First-principles data

| Crystal | Space group | Method | Result |
|---|---|---|---|
| Ag₃Al₄ | #107 | r²SCAN | plasma frequency 7.34 eV; rms Fermi velocity 10.4 ×10⁵ m/s; resistivity times mean free path 10.1 ×10⁻¹⁶ Ω m²; lowest plasma frequency 5.85 eV; highest plasma frequency 7.99 eV; resistivity times mean free path along best axis 8.73 ×10⁻¹⁶ Ω m² |
| Li₄CoRuO₆ | #5 | r2SCAN+U | hole mass (along b) 5.2 m_e; hole mass (at 3° from a) 6.4 m_e; hole mass (at 3° from the normal to the ab plane) 25 m_e |